Al/Mo-terminated A15 Mo3Al(100) with a flat, clean surface ((1×1) surface cell) was studied in DFT-r2SCAN (remark: not checked against measurements), where its share of reflected electrons that change band equals 0.31.
Within rev-vdW-DF2, adsorbed (CH3)3CN on ε-TaN(10-11) (N termination) (remark: this method missed its lab check) is found to have a formation energy w.r.t. CH4(g) + NH3(g) + H2(g) of 0.56 eV.
Interstitial C in α-quartz SiO2 (space group P3221) (in its lowest form at each charge) was studied in DFT-r2SCAN (remark: not checked against measurements), where its Ω_rel for q = -2 with E_F at the valence-band maximum equals 9.7 Å³, its Ω_rel for q = -2 with E_F at the conduction-band minimum equals -20.2 Å³, its sensitivity of the defect formation energy to biaxial tensile strain in the (001) plane, charge state -2, electron chemical potential at the VBM equals -82 meV/%, its rate of change of the formation energy with uniaxial-stress tensile strain along [100], q = -2, Fermi energy at the valence band edge, lowest value over orientations equals -69 meV/% and its strain coefficient of the formation energy (tension positive) for uniaxial loading along [100] with free lateral relaxation, most positive over orientations, charge -2, Fermi level at E_V equals -11 meV/%.
O adatom on hcp Ru(11-20), one per simulation cell (periodic surface cell of 80 Å²) was studied in PBEsol + Boltzmann transport (remark: the same calculation in r2SCAN missed its lab check), where its 1 − p, with p the Fuchs specularity parameter (0 for specular reflection) equals 0.714, its resistivity size-effect coefficient per surface, Δρ × t, thick-film limit, average over current directions equals 5.52 μΩ cm nm, its (ρ_film − ρ_0)·t/2 for a thick film with two identical surfaces, j ∥ [0001] equals 2.97 μΩ cm nm, its (ρ_film − ρ_0)·t/2 for a thick film with two identical surfaces, j ∥ [1-100] equals 8.09 μΩ cm nm, its diffuse scattering cross-section per defect, σ_diff equals 7.8 Å² and its surface-defect resistivity increase times thickness, referred to the clean surface, per 1 nm⁻² of defects equals 0.60 μΩ cm nm.
MoCl5 adsorbed on a full inhibitor layer of ethanol (bound by EtOH → C2H5O* + ½ H2; 4.7 per nm²) on bare Cu(111) (1.48 nm² cell, gas at 10 Pa) was studied in transition-state theory on r2SCAN+rVV10 (remark: not checked against measurements; the inhibitors move aside, over an unknown barrier; with estimated vibrations), where its log10 θ_mol,eq (fractional, non-reactive) at 400 °C equals 0.0.
Within LAK on r2SCAN geometries, an O atom (bonded to 2 In and 2 Ga; 2.86 Å from the defect) (the lower in coupling of 2 such) at an O vacancy holding one H (charge -1; as H on metal; the missing O was bonded to 3 In and 1 Zn; nearest metals Zn at 1.5 Å, Zn at 1.7 Å, Zn at 1.8 Å, Zn at 2.4 Å and Zn at 3.2 Å) in a-InGaZnO4 (remark: such values missed their lab check; a learned potential made the glass; metals trap two of the electrons, and in HSE06 such forms are almost never as stable as charge +1; includes a lasting rearrangement of the glass) is found to have a nuclear quadrupole coupling constant C_Q of ¹⁷O of -2.94 MHz.
Within HSE06 on r2SCAN+rVV10 geometries, AlN (wurtzite), Yb content 25% of cation sites (zero pressure, single Al36Yb12N48 SQS realization, lowest switching path found with all atoms free to move independently, 48 f.u.) (remark: not checked against measurements) is found to have a switching barrier E_b of 63.1 meV per formula unit.
N_Se in free-standing puckered monolayer SnSe was studied in dielectric-dependent range-separated hybrid r2SCAN (remark: such values missed their lab check), where its charge-state transition level (+1/−1) referenced to the VBM equals 0.60 eV, its charge-state transition level (+1/−1) under the CBM equals 1.59 eV and its absolute (+1/-1) transition level (vacuum level = 0) equals -4.48 eV.
N_O in amorphous In-Ga-Zn-O (In:Ga:Zn = 4:1:1) (O position with first-shell In at 2.08, 2.12, 2.13 Å in the undefected host, E_F at the CB minimum, (1/2)N2 and (1/2)O2 as energy references) was studied in DFT-r2SCAN (remark: a learned potential made the glass; not checked against measurements, and a related check on crystals missed; a single hole may be bound too weakly; one site in one model), where its E_form, charge state 0 equals 4.38 eV.
Co lattice-matched in-plane to an V(100) substrate was studied in rev-vdW-DF2 (remark: the same calculation in r2SCAN+rVV10 missed its lab check on wetting), where its formation energy per atom of monolayer 1 relative to the unstrained bulk metal (negative = wetting) equals -0.35 eV, its formation energy per atom of monolayer 2 relative to the unstrained bulk metal equals 0.30 eV, its formation energy per atom of monolayer 3 relative to the unstrained bulk metal equals 0.05 eV, its energy per unit area to cover the bare substrate with one monolayer taken from the bulk metal equals -0.64 J/m², its first-layer binding energy per atom with respect to isolated gas-phase atoms (positive if bound) equals 5.52 eV and its energy per atom to bury the first monolayer beneath the top substrate layer equals 0.34 eV.
The reaction [C4H9S]* + Ru(tmm)(CO)3 → [C4H9S]Ru(tmm)(CO)2* + CO (Ru(tmm)(CO)3 = tricarbonyl(trimethylenemethane)ruthenium) at a full inhibitor layer of butanethiol (bound by BuSH + OH* → C4H9S* + H2O; 2.7 per nm²), less one molecule per cell, on amorphous TiO2 with 4.1 OH/nm² (1.46 nm² slab cell, gas phase at 10 Pa) was studied in transition-state theory on ωB97M-V//r2SCAN+rVV10 (remark: not checked against measurements; from a constrained structure, not a true saddle; one patch of a glass that a learned potential made; with estimated vibrations), where its log10(r_net / s⁻¹) per site at 150 °C, competing reactions neglected equals -5.4, its log10(r_net / s⁻¹) per site at 250 °C, competing reactions neglected equals -4.5 and its log10(r_net / s⁻¹) per site at 350 °C, competing reactions neglected equals -3.8.
Hf0.5Zr0.5O2 with the tetragonal P42/nmc structure (-3% biaxial strain relative to the polar phase's (111) plane, lowest-energy orientation for this phase, one Hf16Zr16O64 SQS cell) was studied in r2SCAN+rVV10 (remark: the tetragonal cell is distorted, and is tetragonal only on average), where its mean q_B(Hf) equals 2.72 e, its mean q_B(Zr) equals 2.68 e and its mean q_B(O) equals -1.35 e.
Within ωB97M-V/SMD//B3LYP-D4 with no outer waters and a literature proton hydration energy, the aqueous equilibrium [As(OH)3] + Cl⁻ + H⁺ ⇌ [AsCl(OH)2] + H2O (remark: not checked against measurements, and ωB97M-V/SMD's mean absolute error on binding constants is 8.1 log units) is found to have a log10 equilibrium constant (25 °C) of 1.8 and a Δ_rG⦵(25 °C) of -10.1 kJ mol⁻¹.
the gas-phase reaction Ti(NMe2)(OiPr)3 → Ti(NMe2)(OiPr)2 + OiPr was studied in a collision-limit estimate on PBE0-D3(BJ) (remark: not checked against measurements), where its log10 of the upper-bound first-order rate constant (s⁻¹) in the high-pressure limit at 200 °C equals -23.3, its log10 of the upper-bound first-order rate constant (s⁻¹) in the high-pressure limit at 300 °C equals -15.7 and its log10 of the upper-bound first-order rate constant (s⁻¹) in the high-pressure limit at 400 °C equals -10.3.
Within HSE06 on r2SCAN geometries, an In atom (bonded to 5 O at 2.08 to 2.27 Å) in a-InGaO (In:Ga = 2:1) (no defects, quench #1) (remark: such values missed their lab check, which had only other elements; a learned potential made the glass) is found to have a ¹¹⁵In NQCC (C_Q) of 207 MHz.
Within optB88-vdW//rev-vdW-DF2, cyclic CH(SiCl3)CHCHCHCH adsorbed on Si-terminated NbSi2(10-12) (remark: the same calculation in rev-vdW-DF2 missed its lab check) is found to have a ΔE_ads (negative for stable adsorption) of -1.38 eV and a reaction energy of formation from gaseous HCl, SiH4, CH4 and H2 of 1.94 eV.
Within r2SCAN-D4//ωB97X-D3(BJ), the gas-phase dissociative electron attachment e⁻ + MoCpF2 → MoF2 + Cp⁻ (remark: not checked against measurements; a ground state's spin is unsure) is found to have a thermodynamic threshold (T = 0 K) of 1.76 eV.
A zinc-for-zirconium substitution in Pb2ZrTiO6 (space group R3m) was studied in DFT-r2SCAN (remark: this charge state isn't settled), where its Bader charge of the Zn atom in charge state -2 equals 1.36 e.
Within LAK on r2SCAN geometries, an O atom (bonded to 1 In and 3 Zn; 2.51 Å from the defect) at an O vacancy holding one H (charge -1; as H on metal; the missing O was bonded to 1 In and 3 Zn; nearest metals In at 1.4 Å, Zn at 1.8 Å, Zn at 2.1 Å, Zn at 2.7 Å and Zn at 3.3 Å) in a-InZnO (In:Zn = 1:3) (remark: such values missed their lab check; a learned potential made the glass; it may ionize in a larger cell; metals trap two of the electrons, and in HSE06 such forms are almost never as stable as charge +1) is found to have a nuclear quadrupole coupling constant C_Q of ¹⁷O of -1.21 MHz.
An In atom (neighbours O at 2.08, 2.19, 2.21, 2.23 and 2.48 Å; H at 1.82 Å; nearest metal In at 3.29 Å; 1.82 Å from the defect) at interstitial H (charge -1; as H on metal; nearest metals In at 1.8 Å, In at 2.0 Å, In at 3.1 Å, In at 3.4 Å and In at 3.4 Å) in a-In2O3 was studied in HSE06 on r2SCAN geometries (remark: such values missed their lab check, which had only other elements; a learned potential made the glass; usually not the lowest form at this charge; includes a lasting rearrangement of the glass), where its ¹¹⁵In NQCC (C_Q) equals -336 MHz and its quadrupolar asymmetry parameter η_Q equals 0.84.
Within DFT-HSE06, interstitial O near the interface of amorphous Al2O3 on amorphous InGaZnO4 (0.5 Å into the amorphous InGaZnO4 from interface 1, bonded to 1 O at charge +2, bonded to 2 Ga + 1 Zn at charge -2, Fermi level at the VBM of amorphous InGaZnO4, against O2 molecules) (remark: one site in one model; includes a wider rearrangement of the stack; the defect moves or rebonds away from this site; not checked against measurements) is found to have an E_form(q = -1) of 3.26 eV.
Within HSE06 on r2SCAN geometries, an O atom (bonded to 1 In, 1 Ga and 1 Zn; 1.66 Å from the defect) at interstitial H (charge -1; as a hydroxyl; nearest metals In at 2.6 Å, In at 2.6 Å, Ga at 2.6 Å, In at 3.0 Å and In at 3.1 Å) in In-Ga-Zn oxide (amorphous, 2:1:1 metal atomic ratio) (remark: such values missed their lab check; a learned potential made the glass; it may ionize in a larger cell; metals trap two of the electrons, and in HSE06 such forms are almost never as stable as charge +1; includes a lasting rearrangement of the glass) is found to have a nuclear quadrupole coupling constant C_Q of ¹⁷O of 1.67 MHz.
Within DFT-r2SCAN, m-ZrO2 (space group P21/c) with substitutional La at 3.12% and Gd at 3.12% of cation sites plus charge-compensating vacancies at 1.56% of O sites (zero external stress, random alloy modelled by one Zr30LaGdO63 SQS) (remark: not checked against measurements) is found to have a smallest pseudocubic lattice constant of 5.177 Å, an intermediate pseudo-cubic cell parameter of 5.253 Å and a length of the longest pseudocubic cell edge of 5.350 Å.
Within detailed balance with unit sticking on r2SCAN+rVV10//rev-vdW-DF2, HBr adsorbed on the Si-terminated TiSi(210) surface (b < c < a) (remark: the same calculation in rev-vdW-DF2 missed its lab check on binding energies) is found to have a log₁₀ of the desorption rate coefficient in s⁻¹ at 200 °C of 9.2, a log₁₀ of the desorption rate coefficient in s⁻¹ at 300 °C of 10.1 and a log₁₀ of the desorption rate coefficient in s⁻¹ at 400 °C of 10.7.
Within B2GP-PLYP-D3(BJ)//ωB97X-D3(BJ), SiF3(OAc) → SiF3 + OAc (gas phase) (remark: not checked against measurements) is found to have a bond strength (BDE, 0 K) of 5.33 eV.
Within scalar-relativistic MP2, a two-atom system of uncharged Pd and Ta in free space (collision: head-on, energy: CM frame, electronic state: lowest found) (remark: not checked against measurements) is found to have an internuclear separation at closest approach for E = 300 eV of 0.946 Å, an internuclear separation at closest approach for E = 1000 eV of 0.720 Å and an internuclear separation at closest approach for E = 3000 eV of 0.531 Å.
Within r2SCAN+rVV10 on rescaled rev-vdW-DF2 geometries, substitutional Nb at a top-layer Si site of Co/Si-terminated CoSi(100) (remark: the same calculation in rev-vdW-DF2 missed its lab check on pure metals; the slab may have a lower magnetic state; the clean slab may be magnetic) is found to have a ΔE_sub (Nb from Nb(s), Si to Si(s)) of 1.04 eV.
Within ωB97M-V//ωB97X-D3(BJ), the protolytic elimination of CH4 from Zn(CH3)2 + HI to form Zn(CH3)I in the gas phase (remark: this method missed its lab check on activation energies) is found to have an enthalpy of activation at 298 K (singlet pathway, from separated reactants) of 35.5 kJ mol⁻¹.
the removal of one bromine atom from an isolated TeBr4 molecule to leave TeBr3 was studied in r2SCAN-D4//ωB97X-D3(BJ) (remark: not checked against measurements), where its bond strength (BDE, 0 K) equals 1.85 eV.
Within ωB97M-V without VV10//ωB97X-D3(BJ), gaseous MoH2Cl (name: chlorodihydridomolybdenum) is found to have a molecular dipole moment of 2.74 D.
gaseous SBr2 (name: sulfur dibromide) was studied in CCSD(T)//ωB97X-D3(BJ) (remark: not checked against measurements), where its vertical ionization energy equals 9.25 eV, its electron affinity (vertical) equals 0.85 eV, its adiabatic electron affinity EA_ad equals 2.18 eV and its VDE of the anion equals 3.52 eV.
diffusion of the Si vacancy along the (211) twin boundary in C11b MoSi2 was studied in DFT-r2SCAN (remark: not checked against measurements), where its defect segregation energy with respect to bulk MoSi2 (negative = bound) equals -1.43 eV.